Crystal & Space group & Theory & Remark & Result & experiment \\
\hline
potassium hydrogen carbonate (KHCO$_3$) & P1 & r2SCAN meta-GGA & - & maximum electromechanical coupling coefficient k_t² 17.7 %; maximum longitudinal piezoelectric coefficient d$_{33}$ 25.1 pC/N; largest e$_{33}$ over all crystal orientations 0.79 C/m2; maximum piezoelectric voltage constant g$_{33}$ 387.6 mV m/N; piezoelectric d coefficient for hydrostatic loading 6.4 pC/N; largest shear piezoelectric strain constant 44.2 pC/N & - \\
HoTiB$_4$ & P6/mmm & r2SCAN meta-GGA & - & E$_{form}$ -0.88 eV per atom & - \\
La$_3$Pt & Pnma & r2SCAN meta-GGA & - & volume per atom 32.2 Å^3/atom & - \\
half-Heusler LiMgSb & F$\bar{4}$3m & r2SCAN meta-GGA & - & volume per atom 24.1 Å^3/atom & - \\
hafnium titanate (HfTiO$_4$) & Cmm2 & r2SCAN, for one domain at 0 K & - & absolute c-axis piezoelectric strain coefficient d$_{33}$ 11.1 pC/N & - \\
CaPdAl & Pbcm & r2SCAN meta-GGA & - & volume per atom 20.9 Å^3/atom & - \\
SrAu$_4$Cd$_2$ & I4/mmm & r2SCAN meta-GGA & - & computed band gap 0.00 eV & - \\
LiBa$_2$Bi$_2$Sb & I4mm & r2SCAN+rVV10 & - & theoretical density 6.79 g/cm^3; decomposition energy ΔE$_d$ (compound minus competing phases) 85 meV atom⁻¹; E$_{coh}$ 3.23 eV per atom; total density of states (TDOS) at E$_F$ 0.47 per eV per atom & - \\
LaAsS & P2$_1$/m & r2SCAN+D4 & - & ⁷⁵As NQR frequency 115.6 MHz & - \\
Hf$_2$Bi & I4/mmm & rev-vdW-DF2 & - & E$_{form}$ -0.10 eV per atom & - \\
K$_2$ZnO$_2$ & Ibam & r2SCAN meta-GGA & - & theoretical density 3.49 g/cm^3; decomposition energy ΔE$_d$ (compound minus competing phases) -18 meV atom⁻¹; E$_{coh}$ 3.25 eV per atom & density 3.36 g/cm³ (single crystal, directly measured, not X-ray) \\
Sm$_2$LuV$_3$O$_{12}$ & I4$_1$/a & r2SCAN meta-GGA & - & theoretical density 6.28 g/cm^3; decomposition energy ΔE$_d$ (compound minus competing phases) 25 meV atom⁻¹ & - \\
TiGeO$_4$ & P2$_1$2$_1$2 & r2SCAN meta-GGA & without LO-TO splitting & highest-frequency Γ mode without LO–TO splitting 800 cm-1 & - \\
CuAsP & P2$_1$/c & r2SCAN meta-GGA & - & computed band gap 0.78 eV & - \\
PuCr$_2$B$_6$ & Immm & r2SCAN meta-GGA & - & maximum local magnetic moment 4.31 μ_B; μ_0M_s 0.00 T; Fermi-level spin polarization magnitude 0.0 %; energy of the lowest non-ferromagnetic order relative to the ferromagnetic state -16 meV per magnetic atom & - \\
ScP$_3$ & Im$\bar{3}$ & r2SCAN meta-GGA & - & theoretical density 2.65 g/cm^3; E$_{coh}$ 4.10 eV per atom; total density of states (TDOS) at E$_F$ 0.486 per eV per atom & - \\
NaCdSb & P6$_3$mc & HSE06 hybrid DFT & - & computed band gap 0.43 eV & - \\
Sc2TiN3 & P-3m1 & r2SCAN meta-GGA & - & volume per atom 10.6 Å^3/atom & - \\
Zn$_2$InGe$_2$As$_5$ & C222$_1$ & r2SCAN+rVV10 & - & E$_{form}$ -0.23 eV per atom & - \\
CaLaIr$_4$Be$_4$ & P4/mmm & r2SCAN+rVV10 & - & computed band gap 0.00 eV & - \\
NaLiRa2F6 & P4/mmm & r2SCAN meta-GGA & - & E$_{form}$ -3.65 eV per atom & - \\
cadmium(II) thiocyanate (Cd(SCN)$_2$) & Pnnm & r2SCAN meta-GGA & - & optical permittivity ε$_{opt}$ 3.27; lowest Γ-point optical vibrational wavenumber 16 cm-1; highest Γ-point phonon frequency including LO–TO splitting 2215 cm-1 & - \\
Na$_3$Li$_9$As$_4$ & Pm$\bar{3}$m & HSE06 hybrid DFT & - & computed minimum vertical gap between the valence and conduction bands 1.48 eV & - \\
iridium tribromide (IrBr$_3$) & C2/m & r2SCAN+rVV10 & - & lowest Γ-point optical vibrational wavenumber 81 cm-1; highest Γ-point phonon frequency including LO–TO splitting 230 cm-1 & - \\